Simulation summary

vdW-DF-C09 run on Cr4CuTe8 (space group F-43m) finished: theoretical band gap = 0.00 eV